Calculated properties

With LDA on r²SCAN+rVV10 geometries, we obtain for the 180° DW on (10-10) in wurtzite-type Al0.500Zn0.250Hf0.250N (IDB* zigzag inversion boundary, a single random decoration of 216 lattice sites) (remark: not checked against measurements) a domain wall formation energy (DWE) of 174 mJ/m² and a mean areal energy barrier for flat-wall motion over one step of 253 mJ/m².
With HSE06 on r²SCAN+rVV10 geometries, we obtain for the 180° domain wall on (010) in polar orthorhombic (Pca21) Hf0.944Y0.028Nb0.028O2 (continuous tetragonal order, polar layers lined up across the wall, single disorder realization, 216 sites) (remark: not checked against measurements) a domain wall formation energy (DWE) of 395 mJ/m².
With LDA on r²SCAN+rVV10 geometries, we obtain for the 180° domain wall on (010) in polar orthorhombic (Pca21) Hf0.964Si0.036O2 (opposite tetragonal pattern on the two sides, polar layers in registry, local Pbca structure, one random alloy configuration, 168-site supercell) (remark: not checked against measurements) a domain wall formation energy (DWE) of -31 mJ/m² and an average one-step migration barrier of a flat domain wall, O confined to its cation tetrahedron of 489 mJ/m².
Calculations on a 180° (11-20) domain wall in the R3c phase of LiNbO3 (the Y wall) with DFT-PBEsol (remark: not checked against measurements) yield a domain wall formation energy (DWE) of 143.7 mJ/m², an Ea for one-step motion of the whole domain wall, per unit area of 34.2 mJ/m² and a polarization change across the domain wall of 160.0 μC/cm2.
Calculations on the 180° domain wall on (31-40) in wurtzite CuBr (an IDB* with a kink every 3½ cells, whose step moves those kinks, at -3% biaxial strain across the polar axis) with DFT-PBEsol (remark: not checked against measurements; the cell's two walls may interact; the functionals may have ended in unlike forms of the wall; a lower form on the path isn't counted) yield a domain wall formation energy (DWE) of -64.6 mJ/m².
Calculations on the 180° domain wall on (100) in polar orthorhombic (Pca21) Hf0.5Zr0.5O2 (with the tetragonal pattern kept and the polar layers shifted by half a cell, cations ordered in planes that alternate along c) with r²SCAN+rVV10 (remark: not checked against measurements; the functionals may have ended in unlike forms of the wall) yield a domain wall formation energy (DWE) of 434.1 mJ/m².